- SeS in P1: r2SCAN+rVV10 shifted to the HSE06 gap index of refraction at 589 nm along a principal axis tilted 40° from b 2.65, refractive index for 589 nm light polarised at an angle of 12° to the a-axis 2.88, refractive index n for 589 nm light polarised at 4° to the c axis 3.48